DFT results

LaCo₃Ga₂ (P6/mmm, hexagonal) | DFT (r2SCAN) | ωp: 2.74 eV | RMS Fermi velocity: 2.96 ×10⁵ m/s | ρλ: 20.8 ×10⁻¹⁶ Ω m² | smallest intraband plasma frequency: 2.32 eV | maximum Drude plasma frequency: 3.43 eV | resistivity × MFP along the best axis: 13.7 ×10⁻¹⁶ Ω m²